When CH3CH(CH3)OH/Ru(0001) with 1.9 EtCp nm⁻² preadsorbed (supercell area of 1.59 nm²) is calculated with r2SCAN+rVV10//rev-vdW-DF2 (remark: the same calculation in rev-vdW-DF2 missed its lab check on clean surfaces; the clean surface's cell may differ in width), the adsorption energy relative to that on the clean surface (positive = destabilized) is 0.18 eV.